DFT results

cubic zinc sulphide, interstitial arsenic, in the lowest-energy configuration along its migration path; r2SCAN meta-GGA (remark: a rival form or path lies close; not checked against measurements); lowest principal value of the defect elastic dipole, q = -1, Fermi energy at the valence-band maximum (expansion positive): 12.6 eV; median eigenvalue of Pij for q = -1 and EF = Ev (positive = lattice expansion): 14.2 eV; most positive principal value of the elastic dipole tensor for charge state -1, Fermi level pinned at the VBM (positive for an expansive defect): 18.0 eV
theta-Al2O3 (C2/m), interstitial Si, in the lowest form on its migration path; HSE06 hybrid DFT (remark: not checked against measurements); P_min (q = 0), lowest principal value of the elastic dipole tensor Pij (P > 0 for expansion): 6.8 eV; median of the three elastic dipole tensor eigenvalues for the defect with charge 0 (positive when the crystal tends to expand): 22.9 eV; largest eigenvalue of the defect force-dipole tensor at charge 0 (positive when the defect expands the lattice): 46.6 eV
α-quartz silica (P3_221), tin–gallium complex (Sn(Si)–Ga(Si)), lowest-energy structure taken separately for each charge; r2SCAN meta-GGA (remark: the supercell may bias an open shell's anisotropy; not checked against measurements); P_min (q = 0), lowest principal value of the elastic dipole tensor Pij (P > 0 for expansion): -0.1 eV; median of the three elastic dipole tensor eigenvalues for the defect with charge 0 (positive when the crystal tends to expand): 2.7 eV; largest eigenvalue of the defect force-dipole tensor at charge 0 (positive when the defect expands the lattice): 9.3 eV
diamond (carbon), germanium–boron complex (Ge(C)–B(C)), lowest-energy structure taken separately for each charge; DD-r2SCAN; lowest principal value of the defect elastic dipole, q = +1, Fermi energy at the valence-band maximum (expansion positive): 21.9 eV; median eigenvalue of Pij for q = +1 and EF = Ev (positive = lattice expansion): 41.4 eV; most positive principal value of the elastic dipole tensor for charge state +1, Fermi level pinned at the VBM (positive for an expansive defect): 41.4 eV
monoclinic zirconium dioxide (P2_1/c), silicon–magnesium complex (Si(Zr)–Mg(Zr)), lowest-energy structure taken separately for each charge; HSE06 hybrid DFT (remark: not checked against measurements); lowest principal value of the defect elastic dipole, q = -2, Fermi energy at the valence-band maximum (expansion positive): -9.2 eV; median eigenvalue of Pij for q = -2 and EF = Ev (positive = lattice expansion): 2.3 eV; most positive principal value of the elastic dipole tensor for charge state -2, Fermi level pinned at the VBM (positive for an expansive defect): 7.2 eV
diamond cubic Si (Fd-3m), In on Si's site next to S on Si's site, in its lowest form at each charge; HSE06 hybrid DFT; P_min (q = 0), lowest principal value of the elastic dipole tensor Pij (P > 0 for expansion): 2.8 eV; median of the three elastic dipole tensor eigenvalues for the defect with charge 0 (positive when the crystal tends to expand): 7.6 eV; largest eigenvalue of the defect force-dipole tensor at charge 0 (positive when the defect expands the lattice): 7.6 eV
rhombohedral LAO, chromium replacing aluminum, lowest-energy structure taken separately for each charge; HSE06 hybrid DFT (remark: rough, as the host's stress is far from linear; the supercell may bias an open shell's anisotropy; not checked against measurements); lowest principal value of the defect elastic dipole, q = +1, Fermi energy at the valence-band maximum (expansion positive): 0.9 eV; median eigenvalue of Pij for q = +1 and EF = Ev (positive = lattice expansion): 2.3 eV; most positive principal value of the elastic dipole tensor for charge state +1, Fermi level pinned at the VBM (positive for an expansive defect): 3.5 eV
monoclinic HfO2 (P21/c), In on Hf's site next to Nb on Hf's site, in its lowest form at each charge; DD-r2SCAN (remark: the supercell may bias an open shell's anisotropy; not checked against measurements); lowest principal value of the defect elastic dipole, q = +1, Fermi energy at the valence-band maximum (expansion positive): -5.6 eV; median eigenvalue of Pij for q = +1 and EF = Ev (positive = lattice expansion): 1.3 eV; most positive principal value of the elastic dipole tensor for charge state +1, Fermi level pinned at the VBM (positive for an expansive defect): 2.5 eV
fluorite calcium fluoride, yttrium–sodium complex (Y(Ca)–Na(Ca)), lowest-energy structure taken separately for each charge; HSE06 hybrid DFT (remark: not checked against measurements); P_min (q = 0), lowest principal value of the elastic dipole tensor Pij (P > 0 for expansion): 0.2 eV; median of the three elastic dipole tensor eigenvalues for the defect with charge 0 (positive when the crystal tends to expand): 0.2 eV; largest eigenvalue of the defect force-dipole tensor at charge 0 (positive when the defect expands the lattice): 0.6 eV
cubic Y2O3 (Ia-3), Fe on Y's site, in its lowest form at each charge; DD-r2SCAN (remark: the supercell may bias an open shell's anisotropy; not checked against measurements); P_min (q = 0), lowest principal value of the elastic dipole tensor Pij (P > 0 for expansion): -13.0 eV; median of the three elastic dipole tensor eigenvalues for the defect with charge 0 (positive when the crystal tends to expand): -13.0 eV; largest eigenvalue of the defect force-dipole tensor at charge 0 (positive when the defect expands the lattice): -9.7 eV
bixbyite indium(III) oxide, nitrogen–magnesium complex (N(O)–Mg(In)), lowest-energy structure taken separately for each charge; DD-r2SCAN (remark: the supercell may bias an open shell's anisotropy; not checked against measurements); lowest principal value of the defect elastic dipole, q = +1, Fermi energy at the valence-band maximum (expansion positive): -5.2 eV; median eigenvalue of Pij for q = +1 and EF = Ev (positive = lattice expansion): 1.1 eV; most positive principal value of the elastic dipole tensor for charge state +1, Fermi level pinned at the VBM (positive for an expansive defect): 2.8 eV
4H-SiC (P63mc), Si on C's site next to interstitial O, in its lowest form at each charge; HSE06 hybrid DFT (remark: not checked against measurements); P_min (q = 0), lowest principal value of the elastic dipole tensor Pij (P > 0 for expansion): 26.3 eV; median of the three elastic dipole tensor eigenvalues for the defect with charge 0 (positive when the crystal tends to expand): 28.0 eV; largest eigenvalue of the defect force-dipole tensor at charge 0 (positive when the defect expands the lattice): 43.5 eV